Calculated properties

According to RS-DDH, AgCu2VSe4 [P-42m] has a calculated largest spacing between adjacent energy levels near the Fermi level of 1.669 eV and a calculated ε(lowest unoccupied) − ε(highest occupied) of 1.669 eV. At the DFT-LDA level, a bromine-for-oxygen substitution in GeO [Pca21] (1 of 16 replaced) (remark: doubtful: the moment doesn't fit the electron count, so bands are partly filled on this k-mesh) shows a net spin magnetisation per cell of 0.889 Bohr magnetons and a max. atomic spin moment ms of 0.353 Bohr magnetons. At the r2SCAN+D3(BJ) level, a sheet of NbSnSe4 [C2/m] (2 layers) shows a calculated band gap Eg of 0.00 eV. According to HSEsol, a (100) slab of Cs5H4Br [C2/m] (film 13.2 angstroms in thickness) has a calculated lowest direct bandgap of 3.155 eV. At the PET-OMat-S (machine-learned potential) level, As substituting for Ge in Si2GeSn [P-3m1] (1 in 8) shows a ΔE_sub of 0.27 eV. According to DFT (PBEsol), Ti4MoAl3 [P4/mmm] has a mean density of states in a window of roughly ±0.4 eV centred on EF of 0.783 states/eV per atom. At the DFT-LDA level, HfCo6Si6 [P6/mmm] shows a mean density of states in a window of roughly ±0.4 eV centred on EF of 0.622 states/eV per atom. According to OFR2, RhPt4Cu7 [P-3m1] (remark: doubtful: it includes the strain energy of another functional's geometry) has an E_f of -0.08 eV per atom. According to HISS, SrCa2Au3 [P4/mmm] has a calculated band gap Eg of 0.00 eV. At the HISS level, NiBF5 [C2/c] shows a net spin magnetisation per cell of 8 Bohr magnetons and a max. atomic spin moment ms of 1.812 Bohr magnetons. At the SevenNet-l3i5 (machine-learned potential) level, a platinum-for-rhodium substitution (9-fold site) in Rh2Al5 [P63/mmc] (1 of 8 replaced) shows a ΔE_sub of -0.13 eV. According to DFT (PBEsol), Zn2MgCdS3Se [Pm] has a CBM effective mass of 0.16 m₀. At the PET-OMat-S (machine-learned potential) level, Zr5Ti3Au2Ag2 [Imm2] shows a polycrystalline shear modulus in the Voigt-Reuss-Hill approximation of 38.98 GPa, an E_Hill of 104.1 GPa, a highest zone-center phonon frequency of the computed cell of 239.1 cm⁻¹, a mixing energy relative to Zr4AuAg and Ti4AuAg in the P4/mmm structure of 25.51 meV/atom, a Poisson's ratio (Hill) of 0.336 and a polycrystalline longitudinal sound velocity of 4.330 km s⁻¹. As measured, bulk Zr3Al2 (P42/mnm) has a band gap of 0 eV (metallic, no gap). According to HSE06 hybrid DFT, a (100) slab of Zr3Al2 [P42/mnm] (film 15.2 angstroms in thickness) has a calculated band gap Eg of 0.00 eV. According to r2SCAN meta-GGA, a neutral vacant lanthanum site in La2ZnCrO6 [R-3] (40-atom cell, chemical potentials of the pure elements) (remark: doubtful) has a formation enthalpy of 9.62 eV. At the HSE06 hybrid DFT level, a (110) slab of MgZr2Mo [P4/mmm] (film 7.2 angstroms in thickness) shows a mean density of states in a window of roughly ±0.2 eV centred on EF of 0.892 states/eV per atom. According to DFT (PBEsol), a lithium-for-beryllium substitution in BeCdSn2As4 [I-42m] (1 of 5 replaced) has a calculated ε(lowest unoccupied) − ε(highest occupied) of 0.000 eV. At the DFT (PBEsol) level, the (001) surface of NiFe2Se4 [C2/m] (15.6 Å film) shows an average nearest-neighbor distance of 2.326 Å, a slab thickness between the outermost nuclei of 15.15 Å and a shortest interatomic distance d_min of 2.217 Å. At the SCAN+rVV10 level, a (0001) slab of Au6GeBi2 [P-3m1] (film 11.6 angstroms in thickness) (remark: doubtful: it includes the strain energy of another functional's geometry) shows a specific surface energy of 0.84 J/m^2. At the HSE06 hybrid DFT level, Co8MnAl3Ga4 [Pm-3m] shows a total magnetic moment per atom of 0.62 μB/atom. At the vdW-DF-C09 level, Pt substituting for Ag in Ag2Cu3Al8 [Cmmm] (1 in 4) (remark: doubtful: it includes the strain energy of another functional's geometry) shows a ΔE_sub of -2.61 eV. At the r2SCAN+D3(BJ) level, TiPt4S10 [P-3m1] shows a lattice parameter a of 3.524 Å and a lattice constant c of 26.32 Å. According to HSE12, a germanium-for-oxygen substitution (site 2 of 2) in paramelaconite (Cu4O3) (doped with 16.7% germanium) has a mean density of states in a window of roughly ±0.4 eV centred on EF of 0.024 states/eV per atom, a spin polarisation near the Fermi level of -29.70 %, a net spin magnetisation per cell of 2 Bohr magnetons and a max. atomic spin moment ms of 0.758 Bohr magnetons. At the HISS level, a two-dimensional structure of LaH2Cl [R-3m] (2L) shows a calculated band gap Eg of 3.61 eV. According to DFT (PBEsol), the (101) surface of Ti2IrGe2 [P4/mnc] (9.6 Å film) has a specific surface energy of 1.53 J/m^2. According to HSE06 hybrid DFT, a neutral gallium antisite on the lanthanum site in LaCu2GaGe [I4mm] (25-atom cell, chemical potentials of the pure elements) (remark: doubtful: it includes the strain energy of another functional's geometry) has a formation enthalpy of 4.10 eV. According to DFT (PBEsol), a neutral nickel antisite on the gallium site in NiZnGa [P42/mmc] (calculated in a cell of 24 atoms) has a mean density of states in a window of roughly ±0.4 eV centred on EF of 0.439 states/eV per atom. At the DFT (PBEsol) level, a (11-20) slab of RuIr3 [R-3m] (film 12.1 angstroms in thickness) shows a specific surface energy of 3.37 J/m^2. At the optPBE-vdW level, ScTi4Ir5 [P4/mmm] shows a mean density of states in a window of roughly ±0.2 eV centred on EF of 0.877 states/eV per atom. At the DFT (PBEsol) level, a (100) slab of Mn5ZnGa2 [I4/mmm] (film 7.5 angstroms in thickness) (remark: doubtful: the cells may be in different spin or electronic states, so their differences needn't come from the stated change) shows a specific surface energy of 2.16 J/m^2. At the r2SCAN meta-GGA level, MgCu2SiTe2S2 [Pmn21] shows a mixing energy relative to MgCu2SiS4 and MgCu2SiTe4 in the Pmn21 structure of 54.27 meV/atom. According to DD-RSH-CAM, TlP5 [Pmc21] has a calculated largest spacing between adjacent energy levels near the Fermi level of 1.699 eV and a calculated ε(lowest unoccupied) − ε(highest occupied) of 1.699 eV.